1. tin silicide (SnSi3) (Imm2, no. 44), (010) face, slab thickness 13.2 Å, H-passivated: r²SCAN+rVV10 conduction band minimum below the vacuum level 3.9 eV
2. Al2GeS (I-42d), (110) surface, 7.9 Å film: DFT-PBEsol conduction band minimum below the vacuum level 4.4 eV
3. calcium nitride (Ca3N2) (P-3m1, no. 164), (10-11) face, film 14.8 angstroms in thickness: DFT (LDA) conduction band minimum below the vacuum level 1.5 eV
4. LaInOSe2 (110) surface (Aem2, no. 39), film 7.9 angstroms in thickness: DFT-PBEsol conduction band minimum below the vacuum level 4.0 eV
5. BaEr2NiO5 (Immm), (100) surface, 3.7 Å film: DFT-r2SCAN conduction band minimum below the vacuum level 2.0 eV
6. tantalum sulfide (Ta2S3) (P21/m, no. 11), (110) face, film 11.4 angstroms in thickness: r²SCAN+SOC conduction band minimum below the vacuum level 3.4 eV
7. NaLi2AsO4 (Pmn21), (110) surface, 8.4 Å film: HISS conduction band minimum below the vacuum level 0.8 eV
8. Bi2Sb2S3Te3 (Pm), sheet, 2 layers: r²SCAN+D3(BJ)+SOC conduction band minimum below the vacuum level 5.0 eV